Simulation summary

Q: What does HSE06 give for hafnium-site titanium neighboring oxygen-site carbon in baddeleyite-type hafnium(IV) oxide (charge +1, spin 1/2, on the O site with 3 Hf at a mean 2.08 Å, about C1 symmetry, nucleus: O with 2 Hf at 2.01 to 2.02 Å and 1 Ti at 2.23 Å, 2.59 Å from the atom with the most spin) (remark: this charge is never the stable one; the sign means little, as η is near 1)?
A: The oxygen-17 quadrupole coupling constant (QCC) is 0.72 MHz and the asymmetry parameter η is 0.96.